First-principles data

r2SCAN+rVV10 shifted to the HSE06 gap gives monoclinic PdPBr3 (C2/m) a theoretical onset above band gap of 0.41 eV, an onset of direct absorption at 10 per μm of 3.06 eV, a direct absorption at 589 nm of 0.00 per μm and an efficiency of an ideal solar cell 0.5 μm thick by direct absorption of 6.1 %.
r2SCAN meta-GGA gives YSc2GaO (P4/mmm) a field gradient Vzz (Y) of -2.36 ×10²¹ V/m², a field gradient's asymmetry (Y) of 0.00, a field gradient Vzz (Sc) of -3.64 ×10²¹ V/m², a field gradient's asymmetry (Sc) of 0.06, a quadrupole coupling size (Sc) of 19.3 MHz and a highest NQR line (Sc) of 4.14 MHz.